adsorbed AlH$_3$Cl + adsorbed Cu → adsorbed AlH$_2$Cl + adsorbed CuH on Al-terminated θ-CuAl$_2$(001) was studied in r2SCAN+rVV10//rev-vdW-DF2 (remark: this method puts whole depositions too far uphill; the surface itself rearranges), where its surface reaction energy ΔE, each adsorbate in its own cell equals 0.20 eV.
Sc on C's site in C in Fd-3m (charge +1, no free-carrier scattering, 1e20 defects/cm³, 300 K, relaxation-time approximation) was studied in HSE06 (partly with r2SCAN force constants) + T-matrix and Boltzmann transport (remark: the same calculation in r2SCAN missed its lab check on dopants that give free carriers; rough, as its electronic state depends on the k-points), where its phonon frequency at 50% cumulative lattice thermal conductivity equals 5.4 THz and its cutoff phonon mean free path for 50% accumulation of κ$_{lat}$ equals 980 nm.
one zinc atom on an unsupported 1T-phase ZrS$_2$ monolayer with one sulfur vacancy on the upper side (at the site where it settles coming from above, 47 atoms per repeat unit of the sheet) was studied in HSE06+rVV10 on r2SCAN+rVV10 geometries (remark: the spin state depends on the k-mesh), where its energy of the highest occupied state referenced to the atom-side vacuum level equals -5.09 eV and its E$_{LUMO}$ vs. vacuum level on the side with the atom equals -4.82 eV.
gaseous LuCl3 (name: lutetium trichloride) was studied in B2GP-PLYP-D3(BJ)//ωB97X-D3(BJ) (remark: not checked against measurements), where its IP_vert equals 11.39 eV, its AIE equals 10.75 eV, its electron affinity (vertical) equals 1.39 eV, its adiabatic electron affinity equals 1.55 eV and its anion vertical electron detachment energy (VEDE) equals 1.73 eV.
Within binary-encounter-Bethe (BEB) theory on Hartree-Fock orbitals with an ωB97M-V threshold, gaseous Ru(CO)3(N2) (name: tricarbonyl(dinitrogen)ruthenium) (remark: not checked against measurements; Hartree-Fock's electronic state may differ from DFT's) is found to have an electron-impact TICS at 8 eV of 0.0202 Å², an electron-impact TICS at 10 eV of 0.455 Å², an electron-impact TICS at 12 eV of 1.23 Å², an electron-impact TICS at 15 eV of 2.38 Å², an electron-impact TICS at 20 eV of 4.55 Å² and an electron-impact TICS at 30 eV of 9.30 Å².
the homogeneous gas reaction in which RhCl(CO)$_2$ oxidatively adds H$_2$ to afford RhH$_2$Cl(CO)$_2$ was studied in PBE0-D3(BJ)//ωB97X-D3(BJ) (remark: the same calculation in ωB97M-V missed its lab check on transition metals' reaction enthalpies; a species has a lower, rearranged form), where its molar reaction enthalpy Δ$_r$H at T = 298 K equals -27.4 kJ mol⁻¹.
Within r2SCAN on r2SCAN+rVV10 geometries, the adsorbed product of the step NMe2* → NMe* + CH3* (earlier: NMe2 is adsorbed alone) on pristine molybdenum (110) substrate (surface coverage 0.89 nm⁻²) (remark: the product may have lower forms) is found to have a post-adsorption work function φ of 4.08 eV.
Within r2SCAN, an O vacancy near the interface of HfO$_2$/SiO$_2$ on the Si(001) substrate (0.9 Å deep in a-SiO$_2$ on the lower Si(001) face, interface 4, 2 Si neighbours) (remark: one site in one model; one charge is only metastable; the same calculation in HSE06 missed its lab check) is found to have an E$_t$ − E$_v$ (+1/0), Si of -1.11 eV.
anti-CdI2-type Ag$_2$F (DFT-r2SCAN optimised crystal structure) was studied in HSE06 + Boltzmann transport with a constant relaxation time (remark: the same calculation in r2SCAN missed its lab check on Hall coefficients for a constant mean free path; so anisotropic that a polycrystal's value can lie far from the mean), where its normal Hall coefficient at 295 K (low field along a, negative for n-type conduction) equals -5.31 ×10⁻¹⁰ m³/C, its low-field ordinary Hall coefficient R$_H$ at 295 K for B ∥ c equals -2.79 ×10⁻¹⁰ m³/C and its orientation-averaged normal Hall coefficient at 295 K (low field, negative for n-type conduction) equals -4.47 ×10⁻¹⁰ m³/C.
An O atom (bonded to 1 In, 1 Ga and 1 Zn; 3.77 Å from the defect) at an O vacancy holding one H (charge +1; as H on metal; the missing O was bonded to 2 In and 1 Zn; nearest metals In at 1.9 Å, Zn at 2.3 Å, In at 2.6 Å, Ga at 2.9 Å and Ga at 3.3 Å) in amorphous In-Ga-Zn oxide (In:Ga:Zn = 3:2:1) was studied in HSE06 on r2SCAN geometries (remark: such values missed their lab check; a learned potential made the glass; includes a lasting rearrangement of the glass), where its NQCC C_Q for ¹⁷O equals -3.85 MHz.
NiSrSi$_3$ in I4mm, no. 107 (DFT-r2SCAN optimised crystal structure) was studied in HSE06 + Boltzmann transport with a constant relaxation time (remark: the same calculation in r2SCAN missed its lab check on Hall coefficients for a constant mean free path), where its normal Hall coefficient at 295 K (low field along a, negative for n-type conduction) equals 2.02 ×10⁻¹⁰ m³/C, its low-field ordinary Hall coefficient R$_H$ at 295 K for B ∥ c equals 2.23 ×10⁻¹⁰ m³/C and its orientation-averaged normal Hall coefficient at 295 K (low field, negative for n-type conduction) equals 2.09 ×10⁻¹⁰ m³/C.
Cl atom elimination from ZnCl$_2$ upon gas-phase electron capture to leave the ZnCl⁻ anion was studied in CCSD(T)//ωB97X-D3(BJ) (remark: not checked against measurements), where its thermochemical onset at 0 K equals 2.32 eV.
Within optB88-vdW//rev-vdW-DF2, the reaction cyclo[CCH(O)CHCHCH]* → cyclo[CCCH(O)CHCH]* + H* on Ru(10-15) (remark: not checked against measurements) is found to have a surface reaction energy ΔE, each adsorbate in its own cell of -0.08 eV.
Within HSE06 on r2SCAN+rVV10 geometries, Hf$_{0.5}$Zr$_{0.5}$O$_2$ (Pca2₁) doped with Ce at 12.5% of the cation sublattice ((111) growth plane, +2% biaxial strain, disorder represented by a single quasi-random Hf$_{14}$Zr$_{14}$Ce$_4$O$_{64}$ supercell) (remark: not checked against measurements) is found to have a calculated band gap (counting any defect levels) of 3.7 eV.
Si randomly substituted for Ta in TaN in Fm$\bar{3}$m, no. 225 (12.0 defects per 100 lattice sites, i.e. 24% of the Ta sublattice) was studied in PBEsol (remark: the perfect host distorts too; part may come from the host's own distortion; many defects may have changed form on relaxing), where its atomic RMSD from ideal lattice sites equals 0.32 Å and its largest principal strain against the perfect crystal at equal volume (in any cell, uncertain by up to 2 points) equals 1.4 %.
a vacuum-separated Hf$_{0.5}$Zr$_{0.5}$O$_2$ (100) slab containing 6 cation planes and constructed from the non-centrosymmetric orthorhombic structure (space group Pca2_1) (polar c axis, layer-by-layer Hf/Zr ordering, no adsorbates) was studied in HSE06 on r2SCAN+rVV10 geometries (remark: not checked against measurements), where its specific surface energy (mean of both faces) equals 1.4 J/m^2, its relative energy ΔE referenced to monoclinic P21/c bulk equals 450.8 meV per cation, its ΔE$_{bulk}$ of the parent phase relative to the m-phase (P21/c) equals 66.5 meV per cation and its vacuum level offset ΔE$_{vac}$ (positive polar face minus negative polar face) equals -0.20 eV.
A Ga atom (bonded to 4 O; 3.85 Å from the defect) at an O vacancy holding one H (charge -1; as H on metal; the missing O was bonded to 2 Ga and 1 Zn; nearest metals Zn at 1.2 Å, Ga at 1.8 Å, Ga at 2.2 Å, Zn at 3.1 Å and Zn at 3.6 Å) in amorphous phase of In-Ga-Zn-O with 1:3:2 cation stoichiometry was studied in HSE06 on r2SCAN geometries (remark: such values missed their lab check; a learned potential made the glass; metals trap two of the electrons, and in HSE06 such forms are almost never as stable as charge +1; includes a lasting rearrangement of the glass), where its ⁷¹Ga C_Q equals -23.6 MHz.
Within HSE06, Mg on Si's site next to a vacancy of N in beta-Si3N4 in P63/m (charge 0, spin 1/2, on the N site with 3 Si at a mean 1.73 Å, about Cs symmetry, nucleus: N with 3 Si at 1.69 to 1.76 Å, 3.76 Å from the atom with the most spin, mean of 2 alike) (remark: this charge is never the stable one) is found to have a principal component of A(¹⁴N) with the smallest absolute value of 4.20 MHz, a ¹⁴N principal hyperfine coupling constant (middle by magnitude) of 4.28 MHz, a largest-magnitude principal value of the ¹⁴N hyperfine tensor of 9.32 MHz and a core-polarization contribution to the ¹⁴N isotropic hyperfine coupling constant of -1.45 MHz.
Within HSE06 (relaxed in HSE06), interstitial O in amorphous In-Ga-Zn oxide (In:Ga:Zn = 4:1:1) (at a site where it rests at charge 0 as a peroxide ion, with O bonded to In at 2.16 Å, In at 2.18 Å, and O bonded to Zn at 2.07 Å, In at 2.32 Å, In at 2.40 Å) (remark: a learned potential made the glass; not checked against measurements, and a related check on crystals missed; the RPA puts such levels lower in energy; one site in one model) is found to have a charge-state transition level (0/2−) under the CBM of 0.95 eV.
MoS$_2$ (3 layers, stacked AbA BcB CaC) (bottom-up stacking notation, uppercase anions) was studied in rev-vdW-DF2 (remark: not checked against measurements), where its electrostatic potential offset of layer 2 relative to layer 1 (averaged over each layer's atoms, layers labelled from the bottom) equals -53.1 mV and its electrostatic potential offset of layer 3 relative to layer 2 (averaged over each layer's atoms, layers labelled from the bottom) equals -71.3 mV.
gaseous AsHMe⁻ (singlet, anion of: hydrido(methyl)arsenic) was studied in ωB97X-D3(BJ), where its Hirshfeld atomic charge of As equals -0.63 e, its Hirshfeld charge on the terminal H atom bonded to the central As equals -0.11 e and its Hirshfeld fragment charge of the CH3 ligand equals -0.27 e.
An O atom (bonded to 3 Ga; 2.40 Å from the defect) at interstitial H (charge -1; as H on metal; nearest metals Ga at 1.5 Å, Ga at 2.9 Å, Ga at 2.9 Å, Ga at 3.0 Å and Ga at 3.3 Å) in amorphous Ga2O3 was studied in HSE06 on r2SCAN geometries (remark: such values missed their lab check; a learned potential made the glass; usually not the lowest form at this charge), where its NQCC C_Q for ¹⁷O equals 5.86 MHz.
Co-substituted polar orthorhombic ZrO$_2$ with Co on 6.25% of cation sites and 3.12% of the O sites vacant to compensate it (σ = 0, Zr$_{30}$Co$_2$O$_{62}$ SQS (one configuration), monodomain, direction 1 = longest axis, direction 3 = +P defined from the fluorite structure) was studied in r2SCAN (remark: not checked against measurements), where its piezoelectric tensor component e$_{33}$ equals -1.14 C/m², its piezoelectric tensor component e$_{31}$ equals -1.67 C/m², its piezoelectric tensor component e$_{32}$ equals -1.81 C/m², its piezoelectric tensor component e$_{15}$ equals -0.25 C/m² and its piezoelectric tensor component e$_{24}$ equals 0.61 C/m².
Within CCSD(T)//PBE0-D3(BJ), the gas-phase reaction BCl2(NH2) → BCl2 + NH2 (remark: not checked against measurements) is found to have a bond-breaking enthalpy at 298 K of 560.0 kJ mol⁻¹.